HSE06 gives Pt5Ag3 (Cm, monoclinic) an average DOS within approximately ±0.4 eV of the Fermi level of 0.557 states/eV per atom.